First-principles data

MgF2 (100) (P4_2/mnm)/CsS (011) (Immm) by r²SCAN+rVV10 with HSE06 band edges → valence band step from the substrate to the film -7.73 eV, conduction band step from the substrate to the film -0.801 eV
CaS (100) (Fm-3m)/Ba2NF (10-14) (R-3m) by r²SCAN+rVV10 with HSE06 band edges → valence band step from the substrate to the film -0.576 eV, conduction band step from the substrate to the film 0.980 eV
Xe (100) (Fm-3m)/GaSb (100) (F-43m), fit 2 by r²SCAN+rVV10 with HSE06 band edges → valence band step from the substrate to the film -3.97 eV, conduction band step from the substrate to the film 2.39 eV
PtF4 (010) (Fdd2)/TiO2 (101) (P4_2/mnm) by r²SCAN+rVV10 with HSE06 band edges → valence band step from the substrate to the film -0.00778 eV, conduction band step from the substrate to the film -0.0804 eV
Fm-3m CaO(100) on C2/c Lu2SiO5(20-1) by r²SCAN+rVV10 with HSE06 band edges → valence band step from the substrate to the film 0.854 eV, conduction band step from the substrate to the film -0.351 eV
ZrO2 (001) (P4_2/nmc)/Ba3In2O6 (001) (I4/mmm) by r²SCAN+rVV10 with HSE06 band edges → valence band step from the substrate to the film -1.09 eV, conduction band step from the substrate to the film 2.49 eV
BaSrTi2O6 (110) (I4mm) [perovskite (100)]/SrMoO4 (001) (I4_1/a) by r²SCAN+rVV10 with HSE06 band edges → valence band step from the substrate to the film 1.86 eV, conduction band step from the substrate to the film -0.0200 eV
Fm-3m SrO(100) on C2/m As2Te3(001), fit 2 by r²SCAN+rVV10 with HSE06 band edges → valence band step from the substrate to the film -1.51 eV, conduction band step from the substrate to the film 2.60 eV